First-principles data

Zn-doped rutile TiO2 with 1 Zn replacing Ti and 1 O vacancy per 12 formula units, most stable configuration found, stress-free, Pm symmetry
functional: HSE06 on r2SCAN+rVV10 geometries
remark: not checked against measurements
calculated electronic band gap: 3.6 eV

SiMe3(NHSiMe3) adsorbed on hydroxylated α-Al2O3(0001), with 15.3 bridging OH per nm², coverage 0.73 per nm², intact
functional: r2SCAN+rVV10
sum of the net atomic Bader charges over the adsorbate: -0.01 e
vacuum level shift ΔE_vac due to adsorption: 0.24 eV